Computed values

ordered LiGa₀.₅Al₀.₅O₂ (C222₁, No. 20), titanium atom occupying an aluminum lattice site, 25% Ti; GGA-PBE (remark: doubtful); total spin magnetic moment of the cell 0.926 Bohr magnetons
ordered Hf₀.₅Zr₀.₅O₂ (P4̄m2, No. 115), fluorine atom occupying an oxygen lattice site (next to 2 Hf), 25% F; AM05 (remark: doubtful); total spin magnetic moment of the cell 0.102 Bohr magnetons; maximum local spin moment 0.069 Bohr magnetons
GaSe, zinc atom occupying a gallium lattice site in a sheet, 1 in 18; DFT-LDA (remark: doubtful); total spin magnetic moment of the cell 0.495 Bohr magnetons; maximum local spin moment 0.099 Bohr magnetons
cristobalite-type BAsO4 (I-4), neutral As vacancy, 30-atom cell; PBE+D3(BJ); total spin magnetic moment of the cell 1 Bohr magnetons; maximum local spin moment 0.145 Bohr magnetons